DFT results

[crystal optics for second-harmonic generation (r2SCAN+rVV10's bands, shifted to HSE06's gap)] chalcopyrite InGaP2, wavelength: 10600: birefringence at a wavelength of 10600 nm = 0.023, shortest wavelength generated by phase-matched frequency doubling = 2046 nm